gallium mononitride, point defect Ag_Ga, net spin moment: 1 μB for charge -1, 0 μB for charge -2, metastable defect configuration for charge -1 | HISS | mass-weighted displacement ΔQ between the charge states (-1/-2): 1.14 amu^½ Å | largest displacement of an atom between the charge states (-1/-2): 0.10 Å
indium gallium zinc oxide in No. 10, point defect V_Zn, no cation disorder, net spin moment per supercell 1 μB in charge state -1 and 0 μB in charge state -2 | DD-r²SCAN (remark: one charge is never the lowest (negative U)) | mass-weighted displacement ΔQ between the charge states (-1/-2): 2.74 amu^½ Å | largest displacement of an atom between the charge states (-1/-2): 0.12 Å